Q: What does DFT-r2SCAN give for orthorhombic PrMg5Hg2 (Immm) (remark: 4f moments left out)?
A: The magnetic moment per atom is 0.0 Bohr magnetons per atom.

Q: What does DFT-r2SCAN give for Ca2GeO4 (P-3m1)?
A: The magnetic moment per atom is 0.0 Bohr magnetons per atom.

Task: estimate the DFT-r2SCAN result for monoclinic Mg2NbN3 (P21/c).
Answer: magnetic moment per atom 0.0 Bohr magnetons per atom

Task: estimate the DFT-r2SCAN result for orthorhombic Mg5Ag (Amm2).
Answer: magnetic moment per atom 0.0 Bohr magnetons per atom

Q: What does r2SCAN+rVV10 give for SO3 (P21/c)?
A: The magnetic moment per atom is 0.0 Bohr magnetons per atom.

Q: What does r2SCAN+U give for rhombohedral MgHfBr6 (R3)?
A: The magnetic moment per atom is 0.0 Bohr magnetons per atom.

Task: estimate the r2SCAN+rVV10 result for trigonal Si2Te3 (P-31m).
Answer: magnetic moment per atom 0.0 Bohr magnetons per atom

Q: What does DFT-r2SCAN give for rhombohedral BiMgO3 (R3)?
A: The magnetic moment per atom is 0.0 Bohr magnetons per atom.